{"formula": "WMoTe4", "case": "2D form", "xc": "GGA-PBEsol", "mean nearest-neighbour (NN) spacing [Å]": 2.708, "vertical height h between the lowest and highest atoms [Å]": 3.617, "unit-cell parameter a [Å]": 3.494, "b [Å]": 6.053, "⟨d⟩ from the Te site to its 3 NNs [Å]": 2.709}
{"formula": "monoclinic CdCuF3", "sg": "P2/m, No. 10", "case": "constrained to the CaCuF3 lattice", "xc": "GGA-PBE", "mean nearest-neighbour (NN) spacing [Å]": 1.993, "⟨d⟩ from the Cd site to its 6 NNs [Å]": 2.292}
{"formula": "cubic PtSe", "sg": "Fm-3m, No. 225", "case": "constrained to the PdSe lattice", "xc": "GGA-PBEsol", "mean nearest-neighbour (NN) spacing [Å]": 2.599, "⟨d⟩ from the Pt site to its 6 NNs [Å]": 2.599}
{"formula": "cubic NdRh3C", "sg": "Pm-3m, No. 221", "case": "(001) plane strained biaxially by +1.5%, remaining dimensions unchanged", "xc": "GGA-PBEsol", "mean nearest-neighbour (NN) spacing [Å]": 2.275, "distance from neodymium to the closest atom in its first coordination shell [Å]": 2.971, "maximum first-shell bond length around neodymium [Å]": 2.993}
{"formula": "trigonal GaAl2N3", "sg": "P3m1, No. 156", "case": "[11-20]–[1-100] shear strain: +3%", "xc": "GGA-PBEsol", "mean nearest-neighbour (NN) spacing [Å]": 1.897, "distance from nitrogen to the closest atom in its first coordination shell [Å]": 1.887, "maximum first-shell bond length around nitrogen [Å]": 1.955}
{"formula": "monoclinic AlInGa4N6", "sg": "Cm, No. 8", "case": "[100]–[010] shear strain: +0.75%", "xc": "GGA-PBE", "mean nearest-neighbour (NN) spacing [Å]": 1.953, "distance from aluminum to the closest atom in its first coordination shell [Å]": 1.900, "maximum first-shell bond length around aluminum [Å]": 1.932}
{"formula": "trigonal KNaSn7", "sg": "P3m1, No. 156", "case": "constrained to the KNaPb7 lattice", "xc": "GGA-PBE", "mean nearest-neighbour (NN) spacing [Å]": 3.344, "d_avg (Sn site to first-shell neighbours) [Å]": 3.396}
{"formula": "trigonal NbMoN2", "sg": "P-3m1, No. 164", "case": "-3% [0001] uniaxial strain, lateral dimensions fixed", "xc": "GGA-PBE", "mean nearest-neighbour (NN) spacing [Å]": 2.169, "distance from niobium to the closest atom in its first coordination shell [Å]": 2.190, "maximum first-shell bond length around niobium [Å]": 2.190}
{"formula": "orthorhombic In2GaAl4P7", "sg": "Imm2, No. 44", "case": "(001) plane strained biaxially by +1%, remaining dimensions unchanged", "xc": "GGA-PBE", "mean nearest-neighbour (NN) spacing [Å]": 2.422, "distance from indium to the closest atom in its first coordination shell [Å]": 2.550, "maximum first-shell bond length around indium [Å]": 2.581}
{"formula": "trigonal GaVC2", "sg": "P3m1, No. 156", "case": "(0001) plane strained biaxially by +2%, remaining dimensions unchanged", "xc": "GGA-PBE", "mean nearest-neighbour (NN) spacing [Å]": 1.956, "distance from vanadium to the closest atom in its first coordination shell [Å]": 1.802, "maximum first-shell bond length around vanadium [Å]": 2.042}
{"formula": "rhombohedral CuGaO2 (copper gallium oxide)", "sg": "R3m, No. 160", "case": "+1% [1-100] uniaxial strain, lateral dimensions fixed", "xc": "GGA-PBEsol", "mean nearest-neighbour (NN) spacing [Å]": 1.903, "distance from copper to the closest atom in its first coordination shell [Å]": 1.953, "maximum first-shell bond length around copper [Å]": 1.959}
{"formula": "hexagonal WMo3Se8", "sg": "P-6m2, No. 187", "case": "[0001]–[11-20] shear strain: +1.5%", "xc": "PBE+D3(BJ)", "mean nearest-neighbour (NN) spacing [Å]": 2.527, "distance from molybdenum to the closest atom in its first coordination shell [Å]": 2.525, "maximum first-shell bond length around molybdenum [Å]": 2.527}
{"formula": "rhombohedral Bi2S3 (bismuth sulfide)", "sg": "R-3m, No. 166", "case": "(0001) plane strained biaxially by +1.5%, remaining dimensions unchanged", "xc": "r2SCAN+D3(BJ)", "mean nearest-neighbour (NN) spacing [Å]": 2.788, "distance from bismuth to the closest atom in its first coordination shell [Å]": 2.737, "maximum first-shell bond length around bismuth [Å]": 2.991}
{"formula": "tetragonal NbTi2MoN4", "sg": "P4/mmm, No. 123", "case": "constrained to the HfTi2MoN4 lattice", "xc": "GGA-PBEsol", "mean nearest-neighbour (NN) spacing [Å]": 2.133, "⟨d⟩ from the Nb site to its 6 NNs [Å]": 2.161}
{"formula": "trigonal MgSnO2", "sg": "P3m1, No. 156", "case": "constrained to the MgZnO2 lattice", "xc": "GGA-PBEsol", "mean nearest-neighbour (NN) spacing [Å]": 1.966, "⟨d⟩ from the Sn site to its 4 NNs [Å]": 2.154}
{"formula": "cubic strontium disilicide", "case": "(001) plane strained biaxially by +2.25%, remaining dimensions unchanged", "xc": "GGA-PBEsol", "mean nearest-neighbour (NN) spacing [Å]": 2.694, "distance from silicon to the closest atom in its first coordination shell [Å]": 2.412, "maximum first-shell bond length around silicon [Å]": 2.415}
{"formula": "SnSiCS", "case": "sheet", "xc": "GGA-PBEsol", "mean nearest-neighbour (NN) spacing [Å]": 2.007, "vertical height h between the lowest and highest atoms [Å]": 3.901, "unit-cell parameter a [Å]": 3.469, "⟨d⟩ from the Sn site to its 3 NNs [Å]": 2.247}
{"formula": "InSbS3", "case": "2D form", "xc": "GGA-PBEsol", "mean nearest-neighbour (NN) spacing [Å]": 2.507, "vertical height h between the lowest and highest atoms [Å]": 6.548, "unit-cell parameter a [Å]": 3.718, "b [Å]": 14.38, "⟨d⟩ from the In site to its 3 NNs [Å]": 2.478}
{"formula": "trigonal TaNbC2", "sg": "P3m1, No. 156", "case": "constrained to the TaNbN2 lattice", "xc": "LDA", "mean nearest-neighbour (NN) spacing [Å]": 2.026, "⟨d⟩ from the C site to its 4 NNs [Å]": 2.037}
{"formula": "Hf4TiB5", "sg": "Immm", "case": "on the lattice of Hf4TiC5", "xc": "r²SCAN", "mean nearest-neighbour (NN) spacing [Å]": 2.265, "⟨d⟩ from the B site to its 6 NNs [Å]": 2.292}
{"formula": "cubic Mn4Ni3Pd", "sg": "Im-3m, No. 229", "case": "constrained to the Mn4Zn3Pd lattice", "xc": "LDA", "mean nearest-neighbour (NN) spacing [Å]": 2.543, "⟨d⟩ from the Ni site to its 8 NNs [Å]": 2.543}
{"formula": "hexagonal GaBNP", "sg": "P-6m2, No. 187", "case": "constrained to the AlBNP lattice", "xc": "PBE+D3(BJ)", "mean nearest-neighbour (NN) spacing [Å]": 1.822, "⟨d⟩ from the Ga site to its 3 NNs [Å]": 1.822}
{"formula": "monoclinic Ba2LaNbO6", "sg": "C2/m, No. 12", "case": "(001) plane strained biaxially by -3.6%, remaining dimensions unchanged", "xc": "GGA-PBEsol", "mean nearest-neighbour (NN) spacing [Å]": 2.129, "distance from barium to the closest atom in its first coordination shell [Å]": 2.589, "maximum first-shell bond length around barium [Å]": 2.678}
{"formula": "hexagonal nickel nitride", "case": "(0001) plane strained biaxially by +2%, remaining dimensions unchanged", "xc": "GGA-PBE", "mean nearest-neighbour (NN) spacing [Å]": 1.899, "distance from nitrogen to the closest atom in its first coordination shell [Å]": 1.899, "maximum first-shell bond length around nitrogen [Å]": 1.899}